DFT results

We ran DD-RSH-CAM on interstitial Fe in B4C [Cm] and found that its Fe–B nearest-neighbour bond length for charge +2 is 2.03 Å, its Fe–B nearest-neighbour bond length for charge +1 is 2.02 Å, its Fe–B nearest-neighbour bond length for charge 0 is 1.96 Å and its Fe–B nearest-neighbour bond length for charge -1 is 1.93 Å.